First-principles data

Crystal	System	Method	Remark	¹¹⁵In NQCC (C_Q) [MHz]
amorphous InGaZnO4 (a-InGaZnO4)	In atom (bonded to 6 O at 2.07 to 2.22 Å), pristine, quenched model 6	r2SCAN with semicore states	such values missed their lab check, which had only other elements; a learned potential made the glass	180